Within harmonic transition-state theory on RPBE//rev-vdW-DF2, the reaction N2O* → N2* + O* on Rh(111) precovered with 6.0 Cl per nm² (1.01 nm² cell) is found to have a log10 of the forward rate coefficient in s⁻¹ at 200 °C of 2.9, a log10 of the forward rate coefficient in s⁻¹ at 300 °C of 4.5, a log10 of the forward rate coefficient in s⁻¹ at 400 °C of 5.6, a log10 of the site-normalized backward rate constant in s⁻¹ at unit coverages, 300 °C of -10.3 and a decadic logarithm of the reactive sticking coefficient at 300 °C in the absence of blocking by the layer of -11.6.

the reaction MoO2(acac)2* → MoO2(CH3C(O)CC(CH3)O)(acac)* + H* on Mo(110) precovered with 1.7 acac per nm² (1.75 nm² cell, acac: acetylacetonate) was studied in harmonic transition-state theory on optB88-vdW//rev-vdW-DF2 (remark: the same calculation in rev-vdW-DF2 missed its lab check on clean surfaces' barriers; the barrier may be too high, as the path starts above the reactants' lowest state; the layer rearranges into a higher form than its reference, and a lower one may exist; the search may have missed a lower arrangement of the layer; may be too fast, as any rise to the separated fragments isn't counted), where its log10 of the forward rate coefficient in s⁻¹ at 200 °C equals 3.1, its log10 of the forward rate coefficient in s⁻¹ at 300 °C equals 5.0, its log10 of the forward rate coefficient in s⁻¹ at 400 °C equals 6.3 and its decadic logarithm of the reactive sticking coefficient at 300 °C in the absence of blocking by the layer equals 0.0.